Calculated properties

[DFT-r2SCAN] orthorhombic La2NiRhZn4 in Amm2: perceptual lightness L* = 78, a* coordinate in CIELAB color space = -2, color parameter b* = -1, CIE 1976 a,b chroma = 2
[DFT-r2SCAN] Nb3MnGa2C2 in P3m1: perceptual lightness L* = 76, a* coordinate in CIELAB color space = 1, color parameter b* = 0.00, CIE 1976 a,b chroma = 1
[DFT-r2SCAN] tetragonal Hf12In3Bi in P4/mmm: perceptual lightness L* = 79, a* coordinate in CIELAB color space = 2, color parameter b* = 4, CIE 1976 a,b chroma = 4
[DFT-r2SCAN] VNiIr2 in P4/mmm: perceptual lightness L* = 87, a* coordinate in CIELAB color space = -1, color parameter b* = 2, CIE 1976 a,b chroma = 2